Calculated properties

[ωB97M(2)//PBE0-D3(BJ)] the gas-phase reaction Ta(NtBu)(OH)3 → Ta(NtBu)(OH)2 + OH (remark: not checked against measurements): bond dissociation enthalpy at 298 K = 523.1 kJ/mol
[hybrid DFT (HSE06)] neodymium-doped wurtzite AlN (33.3% of cation sites), fully relaxed Al₃₂Nd₁₆N₄₈ supercell, one special quasi-random structure (remark: this method missed its lab check; 4f levels left out): calculated band gap (counting any defect levels) = 3.28 eV